Compound	Case	Theory	Remark	Core-level Zr 3d5/2 binding-energy shift (relative to Zr bonded to 4 N in gaseous Zr(NMe2)4) [eV]
hydroxylated m-ZrO2(-111) slab with 4.5 bridge-bonded OH per nm² of surface	Zr atom (in C4H12N2Zr; bonded to 2 N, and to 4 O of the surface) of the adsorbed product of the step O-H* + O-Zr(NMe2)3* → (O)2Zr(NMe2)2* + HNMe2 (earlier: Zr(NMe2)4 binds at O-H and loses NMe2 as HNMe2), surface coverage 0.75 nm⁻²	PBEsol ΔSCF on r2SCAN+rVV10 geometries	not checked against measurements; the product may have lower forms; less sure for a transition metal in a compound	-0.03